Simulation summary

The reaction Ru(tmm)(CO)3 → Ru(tmm)(CO)2* + CO* (Ru(tmm)(CO)3 = tricarbonyl(trimethylenemethane)ruthenium) at a full inhibitor layer of benzenethiol (bound by PhSH → C6H5* + S* + ½ H2; 1.9 per nm²), less one molecule per cell, on bare Ru(0001) (1.57 nm² cell) was studied in r2SCAN+rVV10 (remark: not checked against measurements), where its reaction energy before product desorption, relative to the separated reactants equals -3.97 eV.
The reaction Hf-O + CH3OH → Hf-OCH3 + H-O of one molecule with one Hf-O bond in HfO2 glass (at one 2.12 Å bond picked as typical, with the attacked Hf bonded to 6 O, and the leaving O to 4 Hf at angles of 89°, 102° and 137° to the bond) was studied in rev-vdW-DF2 on r2SCAN+rVV10 geometries (remark: the same calculation in r2SCAN+rVV10 missed its lab check on reaction energies; a learned potential made the glass; other bonds change too; the search is unsure in glasses with a metal; the molecule falls apart with no barrier), where its reaction energy relative to the gas-phase molecule and the pristine glass (negative = exothermic) equals 3.73 eV.
the reaction CCHCHCHCCH2CH2CO* + O* → CCHCHCHCCHCH2CO* + OH* on Rh(111) was studied in rev-vdW-DF2 (remark: not checked against measurements), where its reaction energy with each species adsorbed separately equals 0.20 eV.
Within r2SCAN+rVV10//rev-vdW-DF2, breakdown of Co(CO)4 already adsorbed on cobalt (0001) into Co(CO)3* and CO* (remark: this method puts whole depositions too far uphill; a ligand is bound by another atom than usual; its magnetic state may differ from rev-vdW-DF2's) is found to have a reaction energy with each species adsorbed separately of -0.14 eV.
Within rev-vdW-DF2//r2SCAN+rVV10, the reaction O-[C6H11]* + Ru(EtCp)2 → O-Ru(EtCp)* + [C6H11]EtCp (Ru(EtCp)2 = bis(ethylcyclopentadienyl)ruthenium) at a full inhibitor layer of 3-hexyne (bound by hexyne + H* → C6H11*; 3.0 per nm²), less one molecule per cell, on monoclinic ZrO2(-111), hydroxylated (4.5 bridging OH per nm²) (1.33 nm² cell) (remark: not checked against measurements; other bonds change too; the reference layer relaxed to a lower form; the separated products may be too high) is found to have an energy of the separated products relative to the separated reactants of 1.21 eV.
Within optB88-vdW//rev-vdW-DF2, breakdown of Ni(C2H5)Cl already adsorbed on Al/Ni-terminated NiAl(110) into NiCl* and C2H5* (remark: this method puts whole depositions too far uphill) is found to have a reaction energy with each species adsorbed separately of 0.41 eV.
the reaction AlH* → Al* + H* on Al-terminated θ-CuAl2(001) was studied in rev-vdW-DF2 (remark: this method puts whole depositions too far uphill), where its reaction energy with each species adsorbed separately equals 0.03 eV.
Within RPBE//rev-vdW-DF2, the reaction Si3H8* + Cl* → SiH3SiH2SiH2* + HCl* on the Ni/Si-terminated NiSi(111) surface (remark: not checked against measurements) is found to have a reaction energy with each species adsorbed separately of 0.69 eV.